Calculated properties

- Ga3InP4 (space group Cm): DFT-PBE mean distance from the P site to its 4 nearest neighbours 2.436 Å